Simulation summary

We ran DFT (LDA) on NbHfS$_4$ (space group P-6m2) and found that its elastic constant C33 is 59.81 GPa, its elastic constant C44 is 5.36 GPa and its Poisson's ratio (Hill average) is 0.329. When Ca$_2$MgSi$_3$ (space group R-3m) is calculated with DFT (PBEsol), the elastic constant C33 is 157.6 GPa, the elastic constant C44 is 38.90 GPa, the Drude plasma energy (mean over directions) is 5.434 eV, the Drude plasma energy (in the basal plane) is 6.296 eV, the Drude plasma energy (along c) is 3.049 eV and the resistivity times mean free path, ρλ (mean over directions) is 14.96 10⁻¹⁶ Ω m².